| crystal | space group | case | theory | remark | result |
|---|---|---|---|---|---|
| Cu migration along the hcp Ru (101̄1)[12̄10] symmetric tilt GB | - | - | RPBE | the same calculation in r2SCAN missed its lab check | activation energy including any defect formation (along [1-210]) 3.58 eV; activation energy including any defect formation (along [10-1-2]) 4.18 eV; activation energy in the easiest direction minus the bulk's -0.85 eV; activation energy in the easiest direction minus the bulk's, plus the segregation energy -1.32 eV |
| the aqueous reaction H3PO4 + Zn(OH)(TeH)(H2O)2 → Zn(OH)(OP(O)(OH)2)(H2O)2 + TeH2 | - | undissociated molecules at 1 mol/L in pure water, no explicit solvent | ωB97M-V/SMD//B3LYP-D4 | checked against only a few measurements | Gibbs energy of reaction at 25 °C -1.7 kJ/mol; electronic energy of reaction -11.7 kJ/mol |
| clean Ge(100)-p(2×2) with buckled dimers | - | Ti atom (bonded to 4 Cl, and to Ge of the surface) of intact adsorbed TiCl4, coverage = 0.78/nm2 | r2SCAN+rVV10 | - | shortest bond length Ti-Cl 2.18 Å; longest bond length Ti-Cl 2.42 Å; bond length Ti-Ge (to the surface) 2.60 Å; height above the adsorbate-free surface's top heavy atom 1.7 Å |
| bare C54-TiSi2(001) | - | reacted SiMeCl3 (split into CH3Cl2Si (on Si and Ti) and Cl (on Ti)), coverage 0.64 per nm² | r2SCAN on r2SCAN+rVV10 geometries | the thin slab distorts; the surface is metastable, as it has a lower form; other products may be lower | work function with the adsorbate 3.80 eV |
| the reaction CH3OH* → CH2OH* + H* on Rh(211) precovered with 1.7 acac per nm² | - | 1.78 nm² cell, acac: acetylacetonate | optB88-vdW//rev-vdW-DF2 | the same calculation in rev-vdW-DF2 missed its lab check on clean surfaces' barriers; the barrier may be too high, as the path starts above the reactants' lowest state; any barrier to entering the layer is left out | energy of the transition state relative to the gas-phase reactant -0.31 eV |
| an SnS-type monolayer of Ge2SSe (Ge and S above, Ge and Se below) | - | relaxed from a polar start | PBEsol with spin-orbit coupling | not checked against measurements | valence band maximum relative to the vacuum above (at 0.80 of the way from Γ to X) -4.412 eV; conduction band minimum relative to the vacuum above (at 0.81 of the way from Γ to Y) -3.426 eV |
| N diffusion along the coincidence interface of Rh(111) with Ta-terminated WC-type TaN(0001) | - | matched at 16:13 surface cells, rotated by 13.9°, TaN strained by 1.5% and 1.5% | DFT-PBEsol | the same calculation in r2SCAN missed its lab check; an idealized interface | segregation energy from its most stable site in bulk Rh (negative if bound) -2.10 eV |
| MgO | - | Al–Sc complex (Al_Mg–Sc_Mg), charge +1, spin 1/2, about C2v symmetry, nucleus: O with 5 Mg at 2.03 to 2.12 Å and 1 Sc at 2.20 Å, 2.2 Å from the atom with the most spin, mean of 2 alike | DFT-HSE06 | - | isotropic ¹⁷O hyperfine coupling a -9.85 MHz; axial ¹⁷O hyperfine coupling b (A∥ = a + 2b) -4.62 MHz; quadrupole coupling eQVzz/h of ¹⁷O -0.61 MHz; field-gradient asymmetry η 0.24; net spin on the atom (in its Voronoi cell) 0.043 electrons; net s spin on the atom (in its PAW sphere) 0.001 electrons |
| bare Ti(0001) | - | ordered monolayer of the phosphonic acid C8H19O3P (R-PO(OH)2 → RPO3H* + ½ H2, R = octyl), 3.85 molecules per nm², 2 per cell | r2SCAN+rVV10 on rev-vdW-DF2 geometries | not checked against measurements; r2SCAN+rVV10's magnetism here may be an artefact | work function of the uncoated surface 4.62 eV |
| Sb substituting for W in amorphous W₅₀Si₂₀N₃₀ | - | sample mean, one value per site | RPBE on r2SCAN geometries | not checked against measurements; a learned potential made the glass; some hops differ from the host atom's; only 1 site gave a value; sites were chosen for an easy hop of the host's atom | binding energy to a neighbouring W vacancy (positive if they attract) 0.60 eV; activation energy of the vacancy hop relative to W's own (barrier difference less binding) -1.62 eV |
| amorphous InGaZnO4 with 6.9 OH per nm² | - | N atom (in C12H33HfN4; bonded to 2 C and Hf; one of 2 alike) of reacted Hf(NEtMe)4 (turned into C12H33HfN4 (with H from the slab, on Ga and O)), coverage 0.43 per nm² | HSE06 ΔSCF on r2SCAN+rVV10 geometries | not checked against measurements; one small patch, and a learned potential made the glass; the surface is metastable, as it has a lower form; other products may be lower | core-level N 1s binding-energy shift (relative to N bonded to 2 C and Hf in gaseous Hf(NEtMe)4) -0.73 eV |
| RuO₄ adsorbate on bixbyite Y₂O₃(111) bearing 3.1 bridging F per nm² from fluorination | - | molecular adsorbate, areal density 0.52 nm⁻² | r2SCAN+rVV10 | not checked against measurements | adsorption energy (negative if bound) -1.35 eV |
| monoclinic ZrO₂ | P2₁/c, No. 14 | Cl–F complex (Cl_O–Fᵢ), charge -1, spin 1/2, on the O site with 3 Zr at a mean 2.09 Å, about C1 symmetry, nucleus: F with 3 Zr at 2.14 to 2.56 Å and 1 O at 2.29 Å, part of the defect, 3.37 Å from the atom with the most spin | r2SCAN on HSE06 geometries | in a test radical the isotropic part was over 25% off the all-electron value | isotropic ¹⁹F hyperfine coupling a 18.2 MHz; axial ¹⁹F hyperfine coupling b (A∥ = a + 2b) 5.89 MHz |
| substrate-free (100) film of beta-Ga₂O₃ (C2/m) made up of 6 cationic layers | - | Miller-indexed on a 12.2 × 3.0 × 5.8 Å cell, 2×1 surface supercell, no adsorbates, 1 In replacing Ga per 35 Å² cell in the outermost cation layer | r2SCAN+rVV10 | not checked against measurements | solution energy (taking up bixbyite In2O3 and giving off β-Ga2O3) -0.053 eV per In; change on doping in the vacuum-level step (face near the dopants minus far face) -0.27 eV |
| 4H-SiC | - | Sc–vacancy complex (Sc_Si–V_Si), hexagonal and quasi-cubic Si sites, net spin 2 μB at charge -1 and 3 μB at charge -2, metastable configuration at charge -1 | DFT-r2SCAN | the same atoms are lower as another defect; may be a broken-symmetry spin state; the spin is unsure; the pair isn't bound at some charges; such values missed their lab check | emission width at 0 K (electron capture at charge -1) 0.32 eV; emission width at 0 K (hole capture at charge -2) 0.31 eV |
| sinoite (Si₂N₂O) | - | Cr atom occupying a Si lattice site (Cr_Si), charge +1, spin 1/2, about C1 symmetry, nucleus: N with 1 Cr at 1.75 Å and 2 Si at 1.77 Å, 1.75 Å from the atom with the most spin | DFT-HSE06 | - | net p spin on the atom (in its PAW sphere) -0.081 electrons |
| AlN | - | Ge–Zn complex (Ge_Al–Zn_Al), charge -1, spin 1/2, about C1 symmetry, nucleus: Al with 4 N at 1.89 to 1.90 Å, 5.22 Å from the atom with the most spin | DFT-HSE06 | this charge is never the stable one | quadrupole coupling eQVzz/h of ²⁷Al 2.01 MHz; field-gradient asymmetry η 0.21; net spin on the atom (in its Voronoi cell) 0.004 electrons; net s spin on the atom (in its PAW sphere) 0.001 electrons; net p spin on the atom (in its PAW sphere) 0.001 electrons |
| TS for gas-phase activation of CH₄ by IrH(CO)₃ via oxidative addition to form IrH₂(CH₃)(CO)₃ | - | on the singlet potential energy surface | ωB97X-D3(BJ) | - | C-H distance (breaking bond) 1.49 Å; C-H Mayer bond order (breaking bond) 0.44; Ir-C distance (forming bond) 2.29 Å; Ir-C Mayer bond order (forming bond) 0.50; Ir-H distance (forming bond) 1.65 Å; Ir-H Mayer bond order (forming bond) 0.52 |
| unmodified nickel (111) | - | ordered monolayer of the thiol C11H22S (R-SH → RS* + ½ H2, R = undec-10-enyl), 4.81 molecules/nm², 1 per cell | rev-vdW-DF2 | - | number of gauche bonds in the tails 0 per cell; mean number of bonds to the surface 3 per molecule; mean bond length from the molecule's S to the surface's Ni 2.19 Å |
| substitutional lead at the Σ7 (321)[1̄11] symmetric tilt grain boundary of fcc Al | - | Pb at one atom per 0.30 nm² of GB, loading along the GB normal at 0 K, no Poisson relaxation, 52-site bicrystal cell, narrowest dimension 4.9 Å, GB separation 14 Å, strain from clean bicrystal length L_0, σ > 0 in tension | DFT-PBEsol | - | normal stress (at 0% strain) -2.0 GPa; normal stress (at 3% strain) 1.4 GPa; normal stress (at 6% strain) 3.0 GPa; normal stress (at 9% strain) 4.4 GPa; normal stress (at 12% strain) 5.4 GPa; normal stress (at 15% strain) 6.7 GPa |
| monoclinic HfO₂ | P2₁/c, No. 14 | Ca–Sn complex (Ca_Hf–Sn_Hf), charge -1, spin 1/2, about C1 symmetry, nucleus: Sn with 6 O at 2.00 to 2.13 Å, part of the defect, 2.0 Å from the atom with the most spin | DD-PBE0 on HSE06 geometries | this charge is never the stable one | net spin on the atom (in its Voronoi cell) -0.007 electrons |
| Si(100)-(2×1), with one H on each dimer atom | - | band of the rock of CH3 bonded to N (the 3rd highest in wavenumber of 3 such; 4 modes per cell) at the reacting site after the step Si-H* + HfCp(NMe2)3 → Si-Hf(C5H5)(NMe2)2* + HNMe2, 1.2 nm² cell | rev-vdW-DF2 | not checked against measurements; the product may have lower forms | infrared intensity (per cell, field normal to the surface) 1.0 km/mol |
| second transition state in the aqueous oxidation of the Si-H bond of Si(SiH3)2(OH)-H (a cluster model of silicon) by H2O2 with HF | - | 3 further explicit waters, etchant at 1 mol/L, its parts already together, multistep oxidation; at this point: H-O forms, Si-H breaks, O-O breaks and 3 H transfers | ωB97M-V/SMD//B3LYP-D4 | - | Si-H Wiberg bond order (bond to the leaving group) 0.58; intrinsic atomic orbital charge on the central Si 0.82 e; intrinsic atomic orbital charge on the leaving H -0.17 e |
| clean GaAs(110) surface | - | reaction H2Se(g) → SeH* + H* (dissociative adsorption; SeH goes to the Ga atom and H to the As atom) at two bonded surface atoms (bare Ga and bare As), 1.35 nm² simulation cell | r2SCAN+rVV10 | - | Bader charge of the reacting As atom at the transition state -0.61 e; Bader charge of the reacting Ga atom at the transition state 0.79 e; Bader charge of the reacting Se atom at the transition state -0.19 e; Bader charge of the reacting H atom at the transition state 0.04 e |